DFT results

Task: estimate the LAK on r²SCAN geometries result for a Zn atom (neighbours O at 1.93, 1.97, 2.01 and 2.10 Å; nearest metal Zn at 3.05 Å; 4.52 Å from the defect) at an O vacancy holding one H (charge 0; as H on metal; the missing O was bonded to 2 Ga and 1 Zn; nearest metals Ga at 1.9 Å, Zn at 2.5 Å, Ga at 2.9 Å, Ga at 3.0 Å and In at 3.6 Å) in am-InGaZnO4 (remark: a learned potential made the glass; this form is never the stable one in HSE06).
Answer: spin-up minus spin-down s-electron count in the atomic PAW sphere 0.003 electrons, p spin population ρp inside the atom's PAW sphere 0.003 electrons and d-projected spin population within the atomic PAW sphere 0.002 electrons